First-principles data

Within HSE06 hybrid DFT, FrNa₂LiCu₂P₂ (C2/m) is found to have a mean distance from Cu to its 2 nearest neighbours of 2.245 Å and a mean distance from Li to its 2 nearest neighbours of 2.455 Å.

Within r2SCAN+SOC, neutral Vac_Y in LaYGaAl (F-43m) (32-atom host supercell, chemical potentials taken from the elemental phases) (remark: doubtful: it includes the strain energy of another functional's geometry) is found to have a formation energy of 2.38 eV.